Computed values

With r2SCAN+rVV10 with HSE06 band edges, we obtain for Fe on Bi's site in BiSbTe3 (P2/m) (an ordered alloy, in the growth that favours it most, with chemical potentials relative to the elements of -0.1 eV for Fe and -0.52 eV for Bi) (remark: an unsure finite-size correction; not checked against measurements) a formation energy with Fermi level at valence band top (charge 0) of 0.68 eV, a formation energy with Fermi level at valence band top (charge -1) of 0.85 eV and a formation energy with Fermi level in mid gap of 0.55 eV. With DFT-HSE06, we obtain for Ag_i in ferroelectric lithium metatantalate (R3c, no. 161) (atoms exchanged with reservoirs of the pure elements) (remark: a lower state may be missing; an unsure finite-size correction; not checked against measurements) a formation energy with Fermi level at valence band top (charge +5) of -5.28 eV. Calculations on Si_i in ordered ZnSe0.25S0.75 (P-43m, no. 215) (ordered phase of the alloy, optimal growth conditions for incorporation, Si chemical potential 0 eV relative to its elemental reference) with r2SCAN with HSE06 band edges (remark: a lower state may be missing; an unsure finite-size correction; not checked against measurements) yield a formation energy with Fermi level at valence band top (charge +3) of 0.95 eV. Calculations on P_Se in ordered Mg0.5Zn0.5Se (P-4m2, no. 115) (ordered alloy, under the most favorable growth conditions for the defect, Δμ_P = -0.38 eV and Δμ_Se = -1.48 eV relative to the elemental phases) with r2SCAN+rVV10 with HSE06 band edges (remark: the defect may not keep this charge in a larger cell; an unsure finite-size correction; not checked against measurements) yield a formation energy with Fermi level at valence band top (charge +3) of 1.25 eV. Calculations on Ag_i in zinc blende boron nitride (under the most favourable growth conditions for the dopant, Δμ_Ag = 0 eV relative to the elemental phase) with r2SCAN with HSE06 band edges (remark: a lower state may be missing; not converged with the cell's size; the guest may have taken a host atom's site; not checked against measurements) yield a formation energy with Fermi level at valence band top (charge +1) of 16.79 eV, a formation energy with Fermi level at valence band top (charge -1) of 23.01 eV and a formation energy with Fermi level in mid gap of 19.68 eV. With r2SCAN with HSE06 band edges, we obtain for Ni on Ti's site in anatase TiO2 (I41/amd) (in the growth that favours it most, with chemical potentials relative to the elements of -1.38 eV for Ni and -7.8 eV for Ti) (remark: not checked against measurements) a formation energy with Fermi level at valence band top (charge +4) of -0.37 eV. Calculations on K_Zr in ordered Hf0.5Zr0.5O2 (P21, no. 4) (ordered alloy, under the most favorable growth conditions for the defect, Δμ_K = -2.19 eV and Δμ_Zr = -9.04 eV relative to the elemental phases) with r2SCAN with HSE06 band edges (remark: not checked against measurements) yield a formation energy with Fermi level at valence band top (charge +1) of 5.05 eV, a formation energy with Fermi level at valence band top (charge 0) of 6.96 eV, a formation energy with Fermi level at valence band top (charge -1) of 7.20 eV, a formation energy with Fermi level at valence band top (charge -3) of 9.90 eV and a formation energy with Fermi level in mid gap of 1.34 eV. Calculations on Be_Zn in ordered Mg0.5Zn0.5O (Pmc21, no. 26) (ordered alloy, under the most favorable growth conditions for the defect, Δμ_Be = -2.67 eV and Δμ_Zn = 0 eV relative to the elemental phases) with r2SCAN with HSE06 band edges + a polaron self-interaction correction (remark: the host itself is unstable; the chemical potentials are unsure; not checked against measurements) yield a formation energy with Fermi level at valence band top (charge +1) of 0.25 eV. With r2SCAN+rVV10 with HSE06 band edges, we obtain for Mg_i in ordered GeSe0.25S0.75 (P-1, no. 2) (ordered phase of the alloy, optimal growth conditions for incorporation, Mg chemical potential -2.93 eV relative to its elemental reference) (remark: a lower state may be missing; the guest may have taken a host atom's site; not checked against measurements) a formation energy with Fermi level at valence band top (charge 0) of 2.85 eV and a formation energy with Fermi level in mid gap of 2.85 eV. Calculations on Er_Zn in zinc blende ZnS (optimal growth conditions for doping, Er at -2.94 eV and Zn at 0 eV on a chemical-potential scale where the pure elements are 0) with r2SCAN with HSE06 band edges + a hydrogenic model with r2SCAN's band mass (remark: the guest's 4f shell is frozen; not checked against measurements) yield a formation energy with Fermi level at valence band top (charge 0) of 2.78 eV. With r2SCAN with HSE06 band edges + a polaron self-interaction correction, we obtain for Mg_Si in zirconium orthosilicate (I41/amd, no. 141) (optimal growth conditions for doping, Mg at -5.03 eV and Si at -7.11 eV on a chemical-potential scale where the pure elements are 0) (remark: not converged with the cell's size; not checked against measurements) a formation energy with Fermi level at valence band top (charge -1) of 6.44 eV. Calculations on Si on Mg's site in Mg3CdTe4 (P-43m) (an ordered alloy, in the growth that favours it most, with chemical potentials relative to the elements of 0 eV for Si and -1.9 eV for Mg) with r2SCAN+rVV10 with HSE06 band edges (remark: not checked against measurements) yield a formation energy with Fermi level at valence band top (charge +2) of -0.92 eV, a formation energy with Fermi level at valence band top (charge +1) of 0.29 eV, a formation energy with Fermi level at valence band top (charge 0) of 1.83 eV, a formation energy with Fermi level at valence band top (charge -1) of 4.55 eV, a formation energy with Fermi level at valence band top (charge -2) of 7.41 eV and a formation energy with Fermi level in mid gap of 1.66 eV. With r2SCAN+rVV10 with HSE06 band edges, we obtain for Rh_Ga in zinc blende gallium(III) antimonide (F-43m, no. 216) (optimal growth conditions for doping, Rh at -1.27 eV and Ga at -0.26 eV on a chemical-potential scale where the pure elements are 0) (remark: an unsure finite-size correction; the defect may not keep this charge in a larger cell; not checked against measurements) a formation energy with Fermi level at valence band top (charge +2) of 2.96 eV. Calculations on Cd_Ta in Aurivillius-phase SBT (Cmc21, no. 36) (optimal growth conditions for doping, Cd at -1.42 eV and Ta at -8.89 eV on a chemical-potential scale where the pure elements are 0) with r2SCAN with HSE06 band edges (remark: not checked against measurements) yield a formation energy with Fermi level at valence band top (charge +1) of 3.16 eV, a formation energy with Fermi level at valence band top (charge 0) of 3.95 eV, a formation energy with Fermi level at valence band top (charge -1) of 5.20 eV, a formation energy with Fermi level at valence band top (charge -3) of 7.57 eV and a formation energy with Fermi level in mid gap of 1.92 eV. With r2SCAN with HSE06 band edges, we obtain for Ir_In in ordered In0.25Al0.75P (P-43m, no. 215) (ordered alloy, under the most favorable growth conditions for the defect, Δμ_Ir = -1.21 eV and Δμ_In = -0.12 eV relative to the elemental phases) (remark: not checked against measurements) a formation energy with Fermi level at valence band top (charge +2) of 1.63 eV, a formation energy with Fermi level at valence band top (charge +1) of 2.07 eV, a formation energy with Fermi level at valence band top (charge 0) of 3.13 eV, a formation energy with Fermi level at valence band top (charge -1) of 4.61 eV, a formation energy with Fermi level at valence band top (charge -2) of 7.04 eV and a formation energy with Fermi level in mid gap of 3.13 eV. Calculations on Ni_Ge in cristobalite-like germanium(IV) selenide (I-42d, no. 122) (optimal growth conditions for doping, Ni at -0.5 eV and Ge at -0.33 eV on a chemical-potential scale where the pure elements are 0) with r2SCAN+rVV10 with HSE06 band edges (remark: a lower state may be missing; an unsure finite-size correction; not checked against measurements) yield a formation energy with Fermi level at valence band top (charge -4) of 9.10 eV. Calculations on Ag_Mo in 2H-molybdenum(IV) telluride (optimal growth conditions for doping, Ag at -0.12 eV and Mo at -0.92 eV on a chemical-potential scale where the pure elements are 0) with r2SCAN+rVV10 with HSE06 band edges (remark: not checked against measurements) yield a formation energy with Fermi level at valence band top (charge +1) of 2.48 eV, a formation energy with Fermi level at valence band top (charge 0) of 2.94 eV, a formation energy with Fermi level at valence band top (charge -1) of 3.65 eV, a formation energy with Fermi level at valence band top (charge -2) of 4.70 eV and a formation energy with Fermi level in mid gap of 2.94 eV. Calculations on Re_As in monoclinic arsenic(III) selenide (on the 4e position, coordinated by 3 Se at 2.43 Å on average, with μ_Re = 0 eV and μ_As = 0 eV relative to the elemental phases) with r2SCAN+rVV10 with HSE06 band edges (remark: a lower state may be missing; not checked against measurements) yield a formation energy with Fermi level at valence band top (charge +3) of 1.17 eV, a formation energy with Fermi level at valence band top (charge +2) of 1.17 eV, a formation energy with Fermi level at valence band top (charge +1) of 1.46 eV, a formation energy with Fermi level at valence band top (charge 0) of 2.14 eV, a formation energy with Fermi level at valence band top (charge -1) of 3.40 eV and a formation energy with Fermi level at valence band top (charge -2) of 5.31 eV. With r2SCAN+rVV10 with HSE06 band edges, we obtain for Mg_Pb in rock salt lead(II) selenide (optimal growth conditions for doping, Mg at -1.61 eV and Pb at 0 eV on a chemical-potential scale where the pure elements are 0) (remark: not checked against measurements) a formation energy with Fermi level at valence band top (charge 0) of 0.41 eV and a formation energy with Fermi level in mid gap of 0.41 eV. Calculations on C_i in m-zirconium oxide (under the most favourable growth conditions for the dopant, Δμ_C = 0 eV relative to the elemental phase) with r2SCAN with HSE06 band edges (remark: a lower state may be missing; not checked against measurements) yield a formation energy with Fermi level at valence band top (charge -1) of 9.19 eV and a formation energy with Fermi level at valence band top (charge -2) of 12.60 eV. With r2SCAN with HSE06 band edges + a polaron self-interaction correction, we obtain for Cu_In in ordered In0.25Al0.75As (P-43m, no. 215) (ordered alloy, under the most favorable growth conditions for the defect, Δμ_Cu = 0 eV and Δμ_In = -0.77 eV relative to the elemental phases) (remark: not checked against measurements) a formation energy with Fermi level at valence band top (charge -1) of 1.96 eV and a formation energy with Fermi level in mid gap of 0.89 eV. With r2SCAN with HSE06 band edges, we obtain for Ni_Y in YAG (yttrium aluminum garnet) (Ia-3d, no. 230) (optimal growth conditions for doping, Ni at -1.31 eV and Y at -8.35 eV on a chemical-potential scale where the pure elements are 0) (remark: not checked against measurements) a formation energy with Fermi level at valence band top (charge +1) of 1.36 eV, a formation energy with Fermi level at valence band top (charge 0) of 2.47 eV, a formation energy with Fermi level at valence band top (charge -1) of 4.29 eV and a formation energy with Fermi level at valence band top (charge -2) of 9.37 eV. Calculations on Pd_Al in ordered Ga0.75Al0.25P (P-43m, no. 215) (ordered alloy, under the most favorable growth conditions for the defect, Δμ_Pd = -0.74 eV and Δμ_Al = -1.12 eV relative to the elemental phases) with r2SCAN with HSE06 band edges (remark: the defect may not keep this charge in a larger cell; not checked against measurements) yield a formation energy with Fermi level at valence band top (charge +3) of 2.34 eV. With r2SCAN with HSE06 band edges, we obtain for P_Zn in ordered Mg0.25Zn0.75Se (P-43m, no. 215) (ordered alloy, under the most favorable growth conditions for the defect, Δμ_P = 0 eV and Δμ_Zn = -1.35 eV relative to the elemental phases) (remark: an unsure finite-size correction; not checked against measurements) a formation energy with Fermi level at valence band top (charge +3) of 0.13 eV.